DFT-LDA predicts that Co3Ge4NbNiW3 (space group Pm) (remark: doubtful: it includes the strain energy of another functional's geometry) has an energy of mixing from NbW3Ni4Ge4 and NbW3Co4Ge4 in the Pm structure of 4.727 meV/atom.